* Be1 Sb2 [C2/c, monoclinic], selenium-for-antimony substitution (site 2 of 5), 1 in every 32 substituted: HSE06 (remark: doubtful: the cell isn't fully relaxed) substitution energy 0.11 eV
* B1 Li1 O3 Zn1 [P-1, triclinic], gallium-for-boron substitution (site 2 of 2), 1 in every 8 substituted: AM05 (remark: doubtful: it includes the strain energy of another functional's geometry) substitution energy 2.58 eV
* Nb1 W1 [P4/nmm, tetragonal]: HSE06 (remark: doubtful: it includes the strain energy of another functional's geometry) formation energy -0.04 eV per atom
* cubic zirconium(IV) carbide, germanium-for-carbon substitution, 1 in every 16 substituted: PBEsol substitution energy 2.43 eV
* As1 C2 Mo6 P1 [Amm2, orthorhombic]: r2SCAN density of states within about 0.4 eV of the Fermi level 0.675 states/eV per atom
* Cu1 Mo1 Ni1 [P-6m2, hexagonal]: EAM (force field) shear modulus (Hill average) 44.93 GPa, Young's modulus (Hill average) 120.5 GPa, elastic constant C11 214.3 GPa, elastic constant C12 98.99 GPa, elastic constant C13 63.20 GPa, elastic constant C33 252.6 GPa
* Pt1 S2 Te3 Y6 [C2/m, monoclinic], chlorine-for-sulfur substitution, 1 in every 8 substituted: PBEsol density of states within about 0.4 eV of the Fermi level 0.476 states/eV per atom
* Au1 Ba2 O4(001) [I4/mmm, tetragonal], 19.3 Å thin film: PBEsol (remark: doubtful) work function 3.25 eV
* Sn1 Te8 Ti4 [R-3m, rhombohedral], neutral nitrogen interstitial, cell size N_atoms = 26: r2SCAN largest shift of a host atom 1.826 Å
* Ge1 Si4 Sn1 [Pm, monoclinic]: AM05 calculated gap between filled and empty levels 0.000 eV
* Ge2C [I41/amd]: r2SCAN lattice constant a 3.480 Å, lattice constant c 15.07 Å, density 5.725 g/cm³, mean distance to the nearest neighbour 2.053 Å, shortest distance between two atoms 2.053 Å
* F1 O4 P1 V1 [P-1, triclinic]: HSE06 calculated gap between filled and empty levels 2.824 eV, largest spin moment on one atom 0.869 μB
* C5 Hf2 W1 Zr2 [R3m, rhombohedral], sodium-for-hafnium substitution (site 2 of 2), 1 in every 6 substituted: HSE06 density of states within about 0.4 eV of the Fermi level 0.265 states/eV per atom
* Br3 Hg1 Rb1(001) [C2/m, monoclinic], 5.1 Å thin film: r2SCAN surface energy 0.08 J/m²
* Rb2NaScBr6 [I4/m], I substituting for Br (2-fold site), 1 in 30: BLYP (remark: doubtful: it includes the strain energy of another functional's geometry) substitution energy 0.67 eV
* Au4 In2 Sb1 Sn1 [I4/mmm, tetragonal], bismuth-for-tin substitution, 1 in every 4 substituted: r2SCAN lattice constant a 5.688 Å, lattice constant c 11.44 Å, mean distance from the doped site to its 6 nearest neighbours 2.917 Å, change in volume per atom 0.642 %
* S10 Ta1 Zr4 [C2/m, monoclinic]: rVV10 lowest optical phonon at the zone centre (negative if imaginary) 39.95 cm⁻¹
* In2HfCl2Br4 [C2/m]: HISS+SOC calculated smallest direct gap 4.004 eV
* S4 Se4 Sn3 Ti1 [C2, monoclinic], neutral selenium vacancy (site 1 of 2), cell size N_atoms = 24: PBEsol+DMFT largest lasting moment of a d shell in the paramagnet 0.088 μB, largest instantaneous moment of a d shell 1.463 μB
* Mo1 Pt2 Si3 [Pmc21, orthorhombic], nickel-for-platinum substitution (10-fold site), 1 in every 8 substituted: r2SCAN+rVV10 substitution energy 0.58 eV
* Co7 Ta6(10-11) [R-3m, rhombohedral], 12.3 Å thin film: HSE06 calculated band gap 0.00 eV
* In1 Pd12 Zr3 [P4/mmm, tetragonal], neutral zirconium vacancy (site 2 of 2), cell size N_atoms = 32: r2SCAN+SOC density of states within about 0.4 eV of the Fermi level 0.514 states/eV per atom
* Rh8 Ru1(100) [I4/mmm, tetragonal], 12.0 Å thin film: r2SCAN surface energy 2.65 J/m²
* Co4 Ga1 In1 Y4 [C2, monoclinic]: PBEsol volume 18.4 Å³ per atom
* C2 Hf3 Nb1 Si2 [P3m1, trigonal]: LDA density of states within about 0.4 eV of the Fermi level 0.411 states/eV per atom
* Al3 B1 Ga1 In1 P6 [Cm, monoclinic]: MACE-MPA-0 (machine-learned potential) volume 20.2 Å³ per atom
* Cu2CdGeSe4 [Pmn21], (110) surface, 10.4 Å film: HISS calculated band gap 2.13 eV; vs experimental value: bulk Cu2CdGeSe4 (wurtz-stannite, Pmn21): band gap = 1.2 eV (300 K, direct)
* cadmium metagermanate perovskite [Pnma, orthorhombic], bismuth-for-germanium substitution, 1 in every 8 substituted: DD-r2SCANH calculated widest gap near the Fermi level 1.234 eV, calculated gap between filled and empty levels 1.075 eV, net spin moment of the cell 1 μB, largest spin moment on one atom 0.175 μB
* Al1 Co3 Ti2(100) [Cmmm, orthorhombic], 8.2 Å thin film: N12 magnetic moment 0.00 μB per atom
* hafnium(IV) oxide [P42/nmc, tetragonal], iron-for-hafnium substitution, dopant: Fe, 25%: MVS calculated gap between filled and empty levels 0.499 eV
* CaSn2 [R-3m]: PBEsol elastic constant C13 23.41 GPa, elastic constant C33 75.55 GPa, elastic constant C44 30.56 GPa, Poisson's ratio (Hill average) 0.231, longitudinal speed of sound in a polycrystal 3.906 km/s, transverse speed of sound in a polycrystal 2.312 km/s
* N4 Sc5 [R-3m, rhombohedral], neutral scandium vacancy (site 1 of 3), cell size N_atoms = 36: r2SCAN+D3(BJ) density of states within about 0.4 eV of the Fermi level 0.247 states/eV per atom